First-principles data

substitutional Mg on an Hf site near the amorphous HfO2/amorphous SiO2 interface (0.2 Å deep in the a-SiO2 layer measured from interface 2, bonded to 7 O) was studied in HSE06 hybrid DFT (remark: one site in one model; a metastable level; not converged with the cell's size; this method missed its lab check), where its transition level above valence band of amorphous HfO2 (-1/-2) equals 0.84 eV, its transition level below conduction band of amorphous HfO2 (-1/-2) equals 4.71 eV, its transition level above valence band of amorphous SiO2 (-1/-2) equals 1.31 eV and its transition level below conduction band of amorphous SiO2 (-1/-2) equals 6.16 eV.

the Ru/o-ZrO2/Ru stack in short circuit ((111)-oriented Pca2_1 film, (0001)-oriented metal) (6 cation planes thick, hcp Ru strained to fit the film, abrupt single-domain model, polarization counted from cubic fluorite, with 1 O added for each outermost cation at its top interface, polarized toward the top interface) was studied in LDA on r2SCAN+rVV10 geometries (remark: not checked against measurements), where its shift of the top interface's electron barrier from the stoichiometric interface's equals 0.25 eV.

Within r2SCAN+rVV10, the W/o-ZrO2/W stack in short circuit ((001)-oriented Pca2_1 film, (110)-oriented metal) (8 cation planes thick, bcc W strained to fit the film, abrupt single-domain model, polarization counted from cubic fluorite, with 1/2 H added for each outermost cation at its top interface, polarized away from the top interface, planes counted from the interface that the polarization points away from) (remark: not checked against measurements) is found to have a density of states at the Fermi level in cation plane 7 of 0.0084 per eV per cation and a density of states at the Fermi level in cation plane 8 of 0.21 per eV per cation.

Within ωB97X-D3(BJ), gaseous NbOCp(CO)3 is found to have a dipole moment of 3.62 D.

GaN(10-10) carrying 8.1 × 10¹⁴ HCl cm⁻² on a termination of one NH2 per top Ga and one H per top N (surface area of 0.99 nm² per cell) was studied in r2SCAN+rVV10, where its mean Bader charge before the modification (surface N bonded to 1 H of the added atoms) equals -1.31 e and its mean Bader charge after the modification (surface N bonded to 1 H of the added atoms) equals -1.25 e.

A substitutional Na atom (Na(Ge)) in diamond-cubic Ge (q = -3, Na relaxed off-site to a vacancy–interstitial-like geometry, no electron–phonon scattering, defect density 1e20 cm⁻³) was studied in PBEsol (partly with r2SCAN force constants) + T-matrix and Boltzmann transport (remark: the same calculation in r2SCAN missed its lab check on dopants that give free carriers; from a small supercell, whose images affect the defect strongly; the host's gap nearly or wholly closes in this functional; rough, as an atom is too loosely held to be harmonic; sensitive to a small gap between the defect's levels), where its lattice thermal conductivity at 200 K equals 25.7 W/(m K), its lattice thermal conductivity at 400 K equals 16.1 W/(m K) and its lattice thermal conductivity at 600 K equals 11.9 W/(m K).

the elementary step cyclo[C(O)CCH2CHCHCCHCH]* + O* -> cyclo[C(O)CCHCHCHCCHCH]* + OH* on the Rh(100) surface was studied in rev-vdW-DF2, where its C-H distance in the transition state (breaking bond) equals 1.37 Å, its H-O distance in the transition state (forming bond) equals 1.22 Å, its magnitude of the transition state's imaginary frequency (rigid slab) equals 1276 cm-1, its net Bader charge on the adsorbate in the transition state equals -1.24 e and its zero-point correction to the forward barrier equals -0.14 eV.

N on O's site next to interstitial Cu in α-Al2O3 (space group R-3c) (charge +3, spin 3/2, about C1 symmetry, nucleus: O with 4 Al at 1.90 to 2.13 Å and 1 Cu at 1.92 Å, 2.74 Å from the atom with the most spin, mean of 2 alike) was studied in HSE06 hybrid DFT, where its isotropic ¹⁷O hyperfine coupling a equals -13.3 MHz, its axial ¹⁷O hyperfine coupling b (A∥ = a + 2b) equals -9.23 MHz, its net spin on the atom (in its Voronoi cell) equals 0.146 electrons, its net s spin on the atom (in its PAW sphere) equals 0.006 electrons and its net p spin on the atom (in its PAW sphere) equals 0.130 electrons.